Calculated properties

## SiHI2 on the Si-terminated PtSi(011) surface (axes b < a < c) with a precoverage of 15.8 Si per nm², 1.58 nm² of surface per periodic cell
optB88-vdW//rev-vdW-DF2 results
remark: the same calculation in rev-vdW-DF2 missed its lab check on clean surfaces; the surface itself rearranges; the search may have missed a lower arrangement of the layer
formation energy (against HI(g), SiH4(g) and H2(g)): -2.77 eV
change in adsorption energy from the clean surface (positive if weaker): -0.05 eV

## hexagonal La2O3, substitutional C impurity at the La site, μ_tot(q = -3) = 2 μB, μ_tot(q = -4) = 1 μB
HISS results
remark: the same atoms are lower as another defect; the host also self-traps holes; such values missed their lab check
emission width at 0 K (hole capture at charge -4): 0.47 eV

## otherwise clean GaAs(001) with the β2(2×4) reconstruction, reaction H2(g) + CH3* → H* + CH4(g) (exchange with a surface group; the molecule's H atom bonds to the surface group's C atom, and the rest of the molecule stays on the surface) at a surface Ga atom at the trench's edge, with an H-terminated As neighbour, 2.55 nm² supercell
HSE06-D3(BJ)//r2SCAN+rVV10 results
remark: not checked against measurements
activation barrier (from the adsorbed state): 1.50 eV
transition-state energy (relative to the separated reactants): 1.37 eV
reverse barrier (from the adsorbed products): 1.43 eV
overall barrier (largest rise from any state to a later one, desorption included): 1.50 eV

## gaseous GaMe(PH3), name: methyl(phosphine)gallium
binary-encounter-Bethe (BEB) theory on G0W0 levels//ωB97X-D3(BJ) results
remark: this method missed its lab check
peak total electron-impact ionization cross section: 12.6 Å²

## excess Rh atom in non-crystalline SrTiO3, net charge +1, Fermi energy at midgap, cell average over ground-state sites
PBEsol on r2SCAN geometries results
remark: not checked against measurements; a learned potential made the glass
solution energy (against bulk Rh): 1.39 eV
solution energy (against a free Rh atom): -5.29 eV

## zinc-blende SiGe, substitutional Ni impurity at the Si site, an ordered alloy, charge -1, spin 1/2, about Cs symmetry, nucleus: Ge with 4 Si at 2.40 Å, 6.1 Å from the atom with the most spin, mean of 2 alike
HSE06 hybrid DFT results
remark: not the lowest state that a search found; not HSE06's ground state
net spin on the atom (in its Voronoi cell): 0.015 electrons
net s spin on the atom (in its PAW sphere): 0.002 electrons
net p spin on the atom (in its PAW sphere): 0.007 electrons
net d spin on the atom (in its PAW sphere): 0.001 electrons

## bare W(110) surface, ordered monolayer of C6H6O (R-OH → RO* + ½ H2, R = phenyl)
r2SCAN+rVV10 on rev-vdW-DF2 geometries results
remark: not checked against measurements; a small difference, which magnifies errors; at one density or more, a ring has leant over, and binds through its carbons
reaction energy per added molecule (on going from 3.54 to 4.04 per nm², negative if favourable): -5.4 eV
reaction energy per added molecule (on going from 4.04 to 4.72 per nm², negative if favourable): -1.4 eV

## OH-terminated amorphous HfO2 (6.7 OH nm⁻²), surface O atom (bonded to 2 Hf; accepting an H bond from N; 1.3 Å below the adsorbate-free surface's top heavy atom) beside reacted Al(NMe2)3 (turned into C6H19AlN3 (with H from the slab, on Hf and O)), adsorbate coverage of 0.84 per nm²
r2SCAN+rVV10 results
remark: one small patch, and a learned potential made the glass; other products may be lower
shortest bond length O-Hf: 2.00 Å
longest bond length O-Hf: 2.02 Å
hydrogen-bond length from H to its acceptor (accepted from N): 1.65 Å

## clean InAs(001)-β2(2×4), neutral P atom on As's site, cell cross-section 2.96 nm² parallel to the surface
rev-vdW-DF2//r2SCAN+rVV10 results
remark: r2SCAN+rVV10 missed its lab check
segregation energy from the seventh atomic layer to the top atomic layer (negative if favourable): 0.21 eV
segregation energy from the seventh atomic layer to the third atomic layer (a fourfold site) (negative if favourable): -0.07 eV
segregation energy from the seventh atomic layer to the third atomic layer (a threefold site next to one anion) (negative if favourable): 0.20 eV
segregation energy from the seventh atomic layer to the fifth atomic layer (negative if favourable): -0.04 eV

## amorphous Ga-Zn oxide (Ga:Zn = 1:1), Ga atom (bonded to 5 O; 3.71 Å from the defect) at an O vacancy (charge +2; the missing O was bonded to 2 Ga and 1 Zn; nearest metals Zn at 2.1 Å, Ga at 2.1 Å, Ga at 2.5 Å, Ga at 3.1 Å and Ga at 3.7 Å)
LAK on r2SCAN geometries results
remark: such values missed their lab check; a learned potential made the glass; includes a lasting rearrangement of the glass
quadrupole coupling C_Q of ⁷¹Ga: -7.5 MHz

## [Rh(C2H7NO)(H2O)4]³⁺ dissolved in water, octahedral, singlet, ligand bound by 1 alcohol OH and 1 amine N, protonated at coordinated alcohol O; ligand, in any protonation state: ethanolamine
B3LYP-D4/C-PCM with no outer waters results
remark: a structure keeps a stray imaginary mode
O-H bond length of the most positive H: 0.976 Å
zero-point energy: 545.4 kJ/mol
coordination number of Rh: 6

## a shorted capacitor of polar (Pca21) ZrO2 (001) between Mo(110) electrodes, 8 cation planes thick, bcc Mo strained to fit the film, abrupt single-domain model, polarization counted from cubic fluorite, with 1 O added for each outermost cation at its top interface, polarized toward the top interface
PBEsol on r2SCAN+rVV10 geometries results
remark: not checked against measurements; an energy is sensitive to the k-mesh; includes any change in the interface's reconstruction
energy change from the stoichiometric interface (relative to O2 at 0 K, uncorrected): -3.99 eV per O added

## clean Mo(110) surface, one impact of a neutral 25 eV H atom, incidence along the surface normal, impact parameter 0.87 Å with respect to first-layer Mo and 0.84 Å with respect to Mo at 2.1 Å depth, surface temperature 0 K, depth counted downward from the top host atom
r2SCAN molecular dynamics results
remark: one trajectory, not a mean; leaves out the loss to the electrons, which may be larger
kinetic energy of the slab (at 0.1 fs): 0.00 eV
kinetic energy of the slab (at 1 fs): 0.00 eV
kinetic energy of the slab (at 1.9 fs): 0.00 eV
kinetic energy of the slab (at 2.8 fs): 0.00 eV
kinetic energy of the slab (at 3.8 fs): 0.07 eV
kinetic energy of the slab (at 4.7 fs): 0.14 eV

## In on Hf's site near the interface of amorphous HfO2 on amorphous In3GaZn2O8, 5.7 Å into the amorphous HfO2 from interface 1, at a site bonded to 6 O
HSE06 hybrid DFT results
remark: one site in one model; shallow levels aren't counted
stable charge across the gap of amorphous In3GaZn2O8: -1 e

## reaction Ru(C2H5)Cp(CO)2* → Ru(C2H5)Cp(CO)* + CO* on Ru(10-15) precovered with 4.1 C2H5 per nm², 1.69 nm² of surface per periodic cell
harmonic transition-state theory on rev-vdW-DF2 results
remark: this method missed its lab check on clean surfaces' barriers; any barrier to entering the layer is left out; may be too fast, as any rise to the separated fragments isn't counted
log10 of the reaction probability per collision from the gas (300 °C, if the layer doesn't block it): 0.0

## GaN, P–vacancy complex (P_N–V_N), μ_tot(q = 0) = 1 μB, μ_tot(q = -1) = 0 μB
r2SCAN + one-dimensional multiphonon theory with HSE06 coupling results
remark: other routes probably dominate; such values missed their lab check badly, and real capture can be far faster
direct multiphonon capture cross-section at 300 K (hole capture at charge -1): 1.3e-23 cm²